Simulation summary

[transition-state theory on HSE06-D3(BJ)//r²SCAN+rVV10] a-SiO₂ with a surface OH coverage of 4.1 per nm², reaction O-H* + RuCp2 → O-Ru(C5H5)* + CpH (RuCp2 = bis(cyclopentadienyl)ruthenium) at a full inhibitor layer of acetic acid (bound by AcOH + OH* → C2H3O2* + H2O; 3.4 per nm²), less one molecule per cell,, at a gas pressure of 10 Pa, in a 1.45 nm² simulation cell (remark: not checked against measurements; one patch of a glass that a learned potential made; the slab has a lower form; with estimated vibrations): log10 of the net rate per site in s⁻¹, ignoring competing reactions (150 °C) = -22.4, log10 of the net rate per site in s⁻¹, ignoring competing reactions (250 °C) = -18.3, log10 of the net rate per site in s⁻¹, ignoring competing reactions (350 °C) = -15.5
[transition-state theory on ωB97M-V//r²SCAN+rVV10] hydroxylated m-ZrO₂(-111) slab carrying 4.5 bridging OH per nm², reaction [C5H7O2]* + Ru(tmm)(CO)3 → [C5H7O2]Ru(tmm)(CO)2* + CO (Ru(tmm)(CO)3 = tricarbonyl(trimethylenemethane)ruthenium) at a full inhibitor layer of acetylacetone (enol) (bound by Hacac + OH* → C5H7O2* + H2O; 3.0 per nm²), at a gas pressure of 10 Pa, in a 1.33 nm² simulation cell (remark: not checked against measurements; from a constrained structure, not a true saddle; the final products' energy is unknown; with estimated vibrations): log10 of the net rate per site in s⁻¹, ignoring competing reactions (150 °C) = -55.5, log10 of the net rate per site in s⁻¹, ignoring competing reactions (250 °C) = -45.0, log10 of the net rate per site in s⁻¹, ignoring competing reactions (350 °C) = -37.8
[transition-state theory on ωB97M-V//r²SCAN+rVV10] amorphous Al2O3 with 7.2 OH per nm², reaction [C6H5N]H* + HfCl4 → [C6H5N]HfCl3* + HCl at a full inhibitor layer of aniline (bound by aniline + OH* → C6H6N* + H2O; 4.5 per nm²), less one molecule per cell,, 1.11 nm² cell, gas at 10 Pa (remark: not checked against measurements; one patch of a glass that a learned potential made; the slab has a lower form; with estimated vibrations): log10 of the net rate per site in s⁻¹, ignoring competing reactions (150 °C) = -8.2, log10 of the net rate per site in s⁻¹, ignoring competing reactions (250 °C) = -4.1, log10 of the net rate per site in s⁻¹, ignoring competing reactions (350 °C) = -1.4
[transition-state theory on optB88-vdW//r²SCAN+rVV10] bare TiN(100), reaction APTES → C9H22NO3Si* + H* (by C-H scission, with the H going to the surface's N; APTES = (3-aminopropyl)triethoxysilane), 1.16 nm² cell, gas at 10 Pa (remark: r2SCAN+rVV10 missed its lab check on sticking probabilities; crowded by its periodic images; the product can fall back, so it assumes a further step that takes 1 s; with estimated vibrations): log10 of the net rate per site in s⁻¹, ignoring competing reactions (150 °C) = -9.7, log10 of the net rate per site in s⁻¹, ignoring competing reactions (250 °C) = -7.3, log10 of the net rate per site in s⁻¹, ignoring competing reactions (350 °C) = -5.8, log10 of the net rate per site in s⁻¹, ignoring competing reactions (450 °C) = -4.8
[transition-state theory on r²SCAN+rVV10] bare C54-TiSi2(001), reaction Ru(tmm)(CO)3 → Ru(tmm)(CO)2* + CO* (Ru(tmm)(CO)3 = tricarbonyl(trimethylenemethane)ruthenium) at a full inhibitor layer of pyridine (bound by pyridine → C5H4N* + H*; 3.8 per nm²), less one molecule per cell,, 1.57 nm² cell, gas at 10 Pa (remark: not checked against measurements; from a constrained structure, not a true saddle; the slab has a lower form; the top may be a constrained point on the way into the layer; with estimated vibrations): log10 of the net rate per site in s⁻¹, ignoring competing reactions (150 °C) = -25.8, log10 of the net rate per site in s⁻¹, ignoring competing reactions (250 °C) = -21.3, log10 of the net rate per site in s⁻¹, ignoring competing reactions (350 °C) = -18.2
[transition-state theory on optB88-vdW//r²SCAN+rVV10] β-Si₃N₄(0001) with 6.0 × 10¹⁴ cm⁻² OH and 6.0 × 10¹⁴ cm⁻² NH, reaction O-H* + Ru(tmm)(CO)3 → O-Ru(CO)3(tmm·H)* (Ru(tmm)(CO)3 = tricarbonyl(trimethylenemethane)ruthenium) at a full inhibitor layer of bis(dimethylamino)dimethylsilane (bound by SiMe2(NMe2)2 + H* → SiC4H12N* + C2H7N; 2.0 per nm²), at a gas pressure of 10 Pa, in a 1.50 nm² simulation cell (remark: not checked against measurements; a structure isn't fully relaxed; from a constrained structure, not a true saddle; the final products' energy is unknown; the slab has a lower form; with estimated vibrations): log10 of the net rate per site in s⁻¹, ignoring competing reactions (150 °C) = -42.6, log10 of the net rate per site in s⁻¹, ignoring competing reactions (250 °C) = -34.6, log10 of the net rate per site in s⁻¹, ignoring competing reactions (350 °C) = -29.2
[transition-state theory on rev-vdW-DF2//r²SCAN+rVV10] clean Cu(111), reaction SiH(NMe2)3 → Si(NMe2)3* + H* (SiH(NMe2)3 = tris(dimethylamino)silane), at a gas pressure of 10 Pa, in a 0.88 nm² simulation cell (remark: this method missed its lab check on sticking probabilities; assumes that the H is carried off): log10 of the net rate per site in s⁻¹, ignoring competing reactions (150 °C) = 4.0, log10 of the net rate per site in s⁻¹, ignoring competing reactions (250 °C) = 3.0, log10 of the net rate per site in s⁻¹, ignoring competing reactions (350 °C) = 2.2, log10 of the net rate per site in s⁻¹, ignoring competing reactions (450 °C) = 1.7
[transition-state theory on r²SCAN+rVV10] clean Ru(0001), reaction HfCp(NMe2)3 → C11H22HfN3* + H* (by C-H scission; HfCp(NMe2)3 = (cyclopentadienyl)tris(dimethylamido)hafnium) at a full inhibitor layer of 3-hexyne (bound by hexyne → C6H9* + ½ H2; 3.2 per nm²), less one molecule per cell,, at a gas pressure of 10 Pa, in a 1.57 nm² simulation cell (remark: not checked against measurements; assumes that the H is carried off; with estimated vibrations): log10 of the net rate per site in s⁻¹, ignoring competing reactions (150 °C) = -8.3, log10 of the net rate per site in s⁻¹, ignoring competing reactions (250 °C) = -8.0, log10 of the net rate per site in s⁻¹, ignoring competing reactions (350 °C) = -7.8
[transition-state theory on optB88-vdW//r²SCAN+rVV10] clean W(110), reaction Mo(C6H6)2 → C12H11Mo* + H* (by C-H scission) at a full inhibitor layer of aniline (bound by aniline → C6H6N* + ½ H2; 2.0 per nm²), at a gas pressure of 10 Pa, in a 1.48 nm² simulation cell (remark: not checked against measurements; a spectator ligand has slipped on or left its metal; a structure isn't fully relaxed; an unconfirmed saddle; assumes that the H is carried off; other bonds change too; with estimated vibrations): log10 of the net rate per site in s⁻¹, ignoring competing reactions (150 °C) = -4.6, log10 of the net rate per site in s⁻¹, ignoring competing reactions (250 °C) = -3.9, log10 of the net rate per site in s⁻¹, ignoring competing reactions (350 °C) = -3.3
[transition-state theory on rev-vdW-DF2//r²SCAN+rVV10] clean Mo(110), reaction [O]* + MoO2(acac)2 → acac* + [O]MoO2(acac) (MoO2(acac)2 = bis(acetylacetonato)dioxomolybdenum) at a full inhibitor layer of acetic acid (bound by AcOH → C2H3O* + O* + ½ H2; 3.9 per nm²), at a gas pressure of 10 Pa, in a 1.54 nm² simulation cell (remark: not checked against measurements; no saddle was found; the products lie above the transition state; with estimated vibrations): log10 of the net rate per site in s⁻¹, ignoring competing reactions (150 °C) = -41.3, log10 of the net rate per site in s⁻¹, ignoring competing reactions (250 °C) = -29.4, log10 of the net rate per site in s⁻¹, ignoring competing reactions (350 °C) = -21.3
[transition-state theory on HSE06-D3(BJ)//r²SCAN+rVV10] Cu₂O(100) with 5.6 bridging OH/nm² (model of native copper oxide), reaction O-H* + CoCp(CO)2 → O-Co(CO)2* + CpH (CoCp(CO)2 = dicarbonyl(cyclopentadienyl)cobalt), at a gas pressure of 10 Pa, in a 1.43 nm² simulation cell (remark: r2SCAN+rVV10 missed its lab check on sticking probabilities; a structure isn't fully relaxed; its electronic state is in doubt; with estimated vibrations): log10 of the net rate per site in s⁻¹, ignoring competing reactions (150 °C) = -13.1, log10 of the net rate per site in s⁻¹, ignoring competing reactions (250 °C) = -10.8, log10 of the net rate per site in s⁻¹, ignoring competing reactions (350 °C) = -9.3, log10 of the net rate per site in s⁻¹, ignoring competing reactions (450 °C) = -8.1
[transition-state theory on HSE06-D3(BJ)//r²SCAN+rVV10] Si(100)-2×1:H, with a single H on every dimer atom, reaction Si-H* + TiI4 → Si-I* + TiHI3, at a gas pressure of 10 Pa, in a 1.18 nm² simulation cell (remark: r2SCAN+rVV10 missed its lab check on sticking probabilities): log10 of the net rate per site in s⁻¹, ignoring competing reactions (150 °C) = -3.3, log10 of the net rate per site in s⁻¹, ignoring competing reactions (250 °C) = -2.5, log10 of the net rate per site in s⁻¹, ignoring competing reactions (350 °C) = -2.3, log10 of the net rate per site in s⁻¹, ignoring competing reactions (450 °C) = -2.1
[transition-state theory on HSE06-D3(BJ)//r²SCAN+rVV10] hydroxylated (0001) face of hexagonal La₂O₃ at an areal OH density of 10.0 nm⁻², reaction BuSH → SBu* + H* (by S-H scission; BuSH = butanethiol), at a gas pressure of 10 Pa, in a 1.20 nm² simulation cell (remark: r2SCAN+rVV10 missed its lab check on sticking probabilities; includes a rearrangement of the surface; no saddle was found; the product can fall back, so it assumes a further step that takes 1 s; the slab has a lower form; the surface has many forms, and lower ones may exist; with estimated vibrations): log10 of the net rate per site in s⁻¹, ignoring competing reactions (150 °C) = 3.9, log10 of the net rate per site in s⁻¹, ignoring competing reactions (250 °C) = 0.8, log10 of the net rate per site in s⁻¹, ignoring competing reactions (350 °C) = -1.5, log10 of the net rate per site in s⁻¹, ignoring competing reactions (450 °C) = -3.1
[transition-state theory on ωB97M-V//r²SCAN+rVV10] a-TiO₂ with a surface OH coverage of 4.1 per nm², reaction HfCl4 → HfCl4* (between the inhibitors) at a full inhibitor layer of trimethoxy(propyl)silane (bound by Si(nPr)(OMe)3 + H* → SiC5H13O2* + CH4O; 2.0 per nm²), at a gas pressure of 10 Pa, in a 1.46 nm² simulation cell (remark: not checked against measurements; from a constrained structure, not a true saddle; one patch of a glass that a learned potential made; the product can fall back, so it assumes a further step that takes 1 s; the top may be a constrained point on the way into the layer; with estimated vibrations): log10 of the net rate per site in s⁻¹, ignoring competing reactions (150 °C) = 1.1, log10 of the net rate per site in s⁻¹, ignoring competing reactions (250 °C) = 3.3, log10 of the net rate per site in s⁻¹, ignoring competing reactions (350 °C) = 2.7
[transition-state theory on r²SCAN+rVV10] a-HfO₂ with a surface OH coverage of 6.7 per nm², reaction O-H* + HfCl4 → O-HfCl3* + HCl at a full inhibitor layer of butanethiol (bound by BuSH + OH* → C4H9S* + H2O; 3.3 per nm²), less one molecule per cell,, at a gas pressure of 10 Pa, in a 1.19 nm² simulation cell (remark: not checked against measurements; an unconfirmed saddle; one patch of a glass that a learned potential made; the separated products may be too high; with estimated vibrations): log10 of the net rate per site in s⁻¹, ignoring competing reactions (150 °C) = 2.2, log10 of the net rate per site in s⁻¹, ignoring competing reactions (250 °C) = 4.0, log10 of the net rate per site in s⁻¹, ignoring competing reactions (350 °C) = 4.1
[transition-state theory on optB88-vdW//r²SCAN+rVV10] GaN(0001), with OH on three in four of the top Ga atoms and H2O on the rest, reaction OH* + BuSH → SBu* + H2O (BuSH = butanethiol), 1.05 nm² cell, gas at 10 Pa (remark: r2SCAN+rVV10 missed its lab check on sticking probabilities; a lower path may exist; other bonds change too; the polar slab has an unscreened field; the slab has a lower form): log10 of the net rate per site in s⁻¹, ignoring competing reactions (150 °C) = -8.4, log10 of the net rate per site in s⁻¹, ignoring competing reactions (250 °C) = -7.3, log10 of the net rate per site in s⁻¹, ignoring competing reactions (350 °C) = -6.5, log10 of the net rate per site in s⁻¹, ignoring competing reactions (450 °C) = -6.0
[transition-state theory on r²SCAN+rVV10] a-InGaZnO₄ with a surface OH coverage of 6.9 per nm², reaction O-[C3H9Si]* + Ru(EtCp)2 → O-Ru(EtCp)* + [C3H9Si]EtCp (Ru(EtCp)2 = bis(ethylcyclopentadienyl)ruthenium) at a full inhibitor layer of (dimethylamino)trimethylsilane (bound by SiMe3(NMe2) + H* → SiC3H9* + C2H7N; 3.4 per nm²), less one molecule per cell,, at a gas pressure of 10 Pa, in a 1.16 nm² simulation cell (remark: not checked against measurements; from a constrained structure, not a true saddle; one patch of a glass that a learned potential made; the final products' energy is unknown; the slab has a lower form; with estimated vibrations): log10 of the net rate per site in s⁻¹, ignoring competing reactions (150 °C) = -64.7, log10 of the net rate per site in s⁻¹, ignoring competing reactions (250 °C) = -52.6, log10 of the net rate per site in s⁻¹, ignoring competing reactions (350 °C) = -44.4